Crystal	Symmetry	Case	Functional	Remark	Result
Sc3Pd2	R-3, #148	neutral palladium-site vacancy, 30 atoms per supercell	r2SCAN meta-GGA	-	mean radial displacement of the defect's first coordination shell (positive outward) -0.017 angstrom; largest atomic shift in the host crystal 0.302 angstrom
ScAgTe2	R3m, #160	neutral tellurium-site vacancy (4-fold site), relative to the pure elements, supercell of 28 atoms	r²SCAN+rVV10	-	defect formation energy 2.7 eV
(101) Zr4Ru surface	I4/m, #87	12.1 Å thick film	HSE06 hybrid DFT	-	electronic density of states near the Fermi level (within about 0.2 eV) 0.764 states/eV per atom
ordered Mg0.5Cd0.5S0.5Se0.5	P4/mmm, #123	-	HISS	-	calculated Eg (direct) 2.433 eV
Nb2CuCS2	P3m1, #156	tantalum dopant on a niobium site (3-fold site), substituted fraction x = 1/8	BEEF-vdW	-	electronic density of states near the Fermi level (within about 0.4 eV) 0.279 states/eV per atom
ZrCoZn	P-62m	(10-10) surface, 5.9 Å film	HSE06 hybrid DFT	-	electron work function 3.7 eV
Rb2CrF5	P4/mmm	neutral F interstitial, 32-atom cell	GGA-PBEsol	-	calculated width of the largest electronic gap close to EF 1.437 eV; calculated gap between the highest occupied and lowest unoccupied levels 0.000 eV
Mg2Cd3HgTe6	P-4m2, #115	neutral magnesium interstitial, 24 atoms per supercell	r2SCAN meta-GGA	-	calculated width of the largest electronic gap close to EF 0.243 eV; calculated gap between the highest occupied and lowest unoccupied levels 0.243 eV
TiMo7	P4/mmm, #123	neutral molybdenum-on-titanium antisite defect, 32 atoms per supercell	HISS	-	electronic density of states near the Fermi level (within about 0.4 eV) 0.386 states/eV per atom
ThCr2Si2-type BaRh2As2	-	-	r2SCAN meta-GGA	-	formation energy per atom -0.9 eV/atom
PuBr3-type NdBr3	-	nanosheet, number of layers: 2	rVV10	-	CBM depth below vacuum 6.1 eV
Zn6InGa8	R-3	(0001) surface, 9.4 Å film	HSEsol	-	calculated band-gap energy 0.0 eV
AuCu2In	I-4m2	neutral In-on-Au antisite, 36-atom cell, from the pure elements	HSE06 hybrid DFT	doubtful: it includes the strain energy of another functional's geometry	defect formation energy 0.8 eV
(11-20) MgHfAs2 surface	R3m, #160	9.5 Å thick film	r²SCAN+SOC	doubtful: it includes the strain energy of another functional's geometry	surface energy per unit area 1.1 J/m2
(100) ZrRuAl surface	Cmcm, #63	6.1 Å thick film	r²SCAN+SOC	-	electronic density of states near the Fermi level (within about 0.2 eV) 0.684 states/eV per atom
BiSbS2I2	Pmn2_1, #31	nanosheet, number of layers: 2	r²SCAN+D3(BJ)	-	cleavage energy 0.4 J/m2